When RhVTa [Amm2] is calculated with DFT-r2SCAN, the average net Bader charge per Ta atom is 0.78 e, the average net Bader charge per V atom is 0.51 e and the average net Bader charge per Rh atom is -1.29 e.
We ran DFT-r2SCAN on GaYLa2C [P4/mmm] and found that its average net Bader charge per La atom is 1.33 e, its average net Bader charge per Y atom is 1.52 e, its average net Bader charge per Ga atom is -2.05 e and its average net Bader charge per C atom is -2.14 e.
We ran DFT-r2SCAN on LaMgAuSn [F-43m] and found that its average net Bader charge per La atom is 1.44 e, its average net Bader charge per Mg atom is 1.49 e, its average net Bader charge per Au atom is -1.44 e and its average net Bader charge per Sn atom is -1.49 e.
When WV2O6 [P42/mnm] is calculated with r2SCAN+U, the average net Bader charge per V atom is 2.01 e, the average net Bader charge per W atom is 3.23 e and the average net Bader charge per O atom is -1.21 e.
We ran DFT-r2SCAN on SnIr2Ca8 [C2] and found that its average net Bader charge per Ca atom is 1.12 e, its average net Bader charge per Ir atom is -3.24 e and its average net Bader charge per Sn atom is -2.50 e.
When CeNaKBr6 [P42nm] is calculated with r2SCAN+rVV10, the average net Bader charge per K atom is 0.85 e, the average net Bader charge per Na atom is 0.88 e, the average net Bader charge per Ce atom is 2.07 e and the average net Bader charge per Br atom is -0.63 e.
We ran r2SCAN+U on Ba2NpO10P2 [C2/m] and found that its average net Bader charge per Ba atom is 1.71 e, its average net Bader charge per Np atom is 2.92 e, its average net Bader charge per P atom is 3.86 e and its average net Bader charge per O atom is -1.41 e.
We ran r2SCAN+rVV10 on Cs2NaCmBr6 [Fm-3m] and found that its average net Bader charge per Cs atom is 0.88 e, its average net Bader charge per Na atom is 0.87 e, its average QTAIM charge on Cm is 1.92 e and its average net Bader charge per Br atom is -0.76 e.
When NiSr2N2 [I4/mmm] is calculated with DFT-r2SCAN, the average net Bader charge per Sr atom is 1.47 e, the average net Bader charge per Ni atom is 0.27 e and the average net Bader charge per N atom is -1.60 e.
When ScBaGe [P4/nmm] is calculated with r2SCAN+rVV10, the average net Bader charge per Ba atom is 0.98 e, the average net Bader charge per Sc atom is 1.38 e and the average net Bader charge per Ge atom is -2.36 e.
When Ag5Se2S [Imm2] is calculated with DFT-r2SCAN, the average net Bader charge per Ag atom is 0.35 e, the average net Bader charge per Se atom is -0.54 e and the average net Bader charge per S atom is -0.70 e.
We ran DFT-r2SCAN on AmMnS3 [Pnma] and found that its average net Bader charge per Mn atom is 1.33 e, its average net Bader charge per Am atom is 1.66 e and its average net Bader charge per S atom is -1.00 e.
When Cu2NiMn3P6O24 [P1] is calculated with r2SCAN+U, the average net Bader charge per Cu atom is 1.39 e, the average net Bader charge per Ni atom is 1.47 e, the average net Bader charge per Mn atom is 2.14 e, the average net Bader charge per P atom is 3.89 e and the average net Bader charge per O atom is -1.42 e.
When Pd3Se8 [R-3] is calculated with DFT-r2SCAN, the average net Bader charge per Pd atom is 0.24 e and the average net Bader charge per Se atom is -0.09 e.
We ran DFT-r2SCAN on GaZnRh2 [Pmma] and found that its average net Bader charge per Rh atom is -0.58 e, its average net Bader charge per Zn atom is 0.48 e and its average net Bader charge per Ga atom is 0.68 e.
We ran DFT-r2SCAN on SnAuBa [Imm2] and found that its average net Bader charge per Ba atom is 1.27 e, its average net Bader charge per Au atom is -1.00 e and its average net Bader charge per Sn atom is -0.28 e.
We ran DFT-r2SCAN on AgRhLa [Cmcm] and found that its average net Bader charge per La atom is 1.40 e, its average net Bader charge per Rh atom is -1.00 e and its average net Bader charge per Ag atom is -0.39 e.
We ran r2SCAN+U+rVV10 on CuW2Cl10 [P-1] and found that its average net Bader charge per Cu atom is 0.99 e, its average net Bader charge per W atom is 2.13 e and its average net Bader charge per Cl atom is -0.52 e.
When FeCs5O4 [P21/c] is calculated with r2SCAN+U+rVV10, the average net Bader charge per Cs atom is 0.77 e, the average net Bader charge per Fe atom is 1.67 e and the average net Bader charge per O atom is -1.38 e.
We ran r2SCAN+rVV10 on HfPu2Tl3Se6 [C2/m] and found that its average net Bader charge per Tl atom is 0.55 e, its average net Bader charge per Pu atom is 1.60 e, its average net Bader charge per Hf atom is 2.05 e and its average net Bader charge per Se atom is -1.15 e.
When Mg2Pt3In [P-3m1] is calculated with DFT-r2SCAN, the average net Bader charge per Mg atom is 1.64 e, the average net Bader charge per Pt atom is -1.37 e and the average net Bader charge per In atom is 0.85 e.
We ran r2SCAN+U+rVV10 on CrXeF6 [P21/c] and found that its average net Bader charge per Cr atom is 2.31 e, its average net Bader charge per Xe atom is 1.29 e and its average net Bader charge per F atom is -0.60 e.
We ran DFT-r2SCAN on rosiaite-type PbSb2O6 and found that its average net Bader charge per Pb atom is 1.56 e, its average net Bader charge per Sb atom is 3.04 e and its average net Bader charge per O atom is -1.27 e.
We ran DFT-r2SCAN on Mg5In4Ga2 [Pbam] and found that its average net Bader charge per Mg atom is 1.47 e, its average net Bader charge per In atom is -1.03 e and its average net Bader charge per Ga atom is -1.62 e.